First-principles data

Within r2SCAN+U, monoclinic GaVO4 [C2/m] is found to have a static relative permittivity of 36.1.

Within r2SCAN+rVV10, the (031) surface of LiAlGe6 [P-1] is found to have a surface formation energy of 1.11 J/m2.

rhombohedral La4Ti3O12 [R32] was studied in r2SCANh, where its E_f equals -3.68 eV atom⁻¹.

Within r2SCAN, a (110)-oriented surface of tetragonal Zn11Pb [I4_1/amd] is found to have a surface formation energy of 0.76 J/m2.

hexagonal K2PtTe [P6_3/mmc] was studied in r2SCAN+rVV10, where its density equals 5.90 g/cc, its E_hull (compound itself excluded from the hull) equals 345 meV atom⁻¹, its cohesive energy (E_coh) equals 3.18 eV atom⁻¹ and its total DOS at the Fermi energy equals 0.04 per eV per atom.

Y3C2 [R-3m] was studied in r2SCAN, where its ω_max(Γ) without LO-TO splitting equals 545 cm-1.

rhombohedral ScHf3C4 [R-3m] was studied in r2SCAN, where its current spin polarization P (majority minus minority) equals 0.00 %, its lowest plasma frequency ω_p along any direction equals 3.68 eV, its maximum directional plasma frequency ω_p,max equals 4.76 eV, its ρλ product equals 15.1 10⁻¹⁶ Ω m², its ρλ figure of merit along the optimum axis equals 13.4 10⁻¹⁶ Ω m² and its resistivity × electron MFP, worst axis equals 20.5 10⁻¹⁶ Ω m².

Within r2SCAN+rVV10, α-PbSnF4 [P4/nmm] is found to have a density of 7.12 g/cc, an E_hull (compound itself excluded from the hull) of -6 meV atom⁻¹ and a cohesive energy (E_coh) of 4.21 eV atom⁻¹. In the lab, it shows a density of 6.57 g/cm³ (tetragonal, X-ray density).

Within r2SCAN+rVV10, tetragonal CaMgSn2Te4 [P4mm] is found to have a bulk modulus B of 44 GPa.

Within r2SCAN, Ni2CrWO8 [Pmmn] is found to have an E_f of -1.79 eV atom⁻¹.

monoclinic Tb3HfS6 [P2_1/m] was studied in r2SCAN+rVV10, where its density equals 6.94 g/cc, its E_hull (compound itself excluded from the hull) equals 24 meV atom⁻¹ and its total DOS at the Fermi energy equals 0.24 per eV per atom.

A (101)-oriented surface of tetragonal Ti2GeO6 [I4_1/amd] was studied in r2SCAN+rVV10, where its surface formation energy equals 1.06 J/m2.

Mg3Ga9O16 [P-4m2] was studied in r2SCAN, where its smallest principal plasma frequency ħω_p equals 0.88 eV, its ω_p,mid/ω_p,max (principal values) equals 1, its flat-surface solar absorptance equals 80 %, its visible light transmittance of a film 10 nm thick equals 96 %, its plasmonic figure of merit −ε′/ε″ at 633 nm equals 0.00 and its 633 nm reflectivity equals 2 %.

tetragonal Zr2WO6 [P4_2/nmc] was studied in r2SCAN+U (remark: the magnetic order is undecided), where its magnetization M equals 0.22 μB per atom.

trigonal SbS [P-3m1] was studied in rev-vdW-DF2, where its density equals 5.00 g/cc, its E_hull (compound itself excluded from the hull) equals 51 meV atom⁻¹ and its total DOS at the Fermi energy equals 0.07 per eV per atom.

Within r2SCAN, CeHf7O16 [P1] is found to have a r2SCAN-BTE phonon thermal conductivity at 300 K, maximised over all directions of 6.45 W m-1 K-1.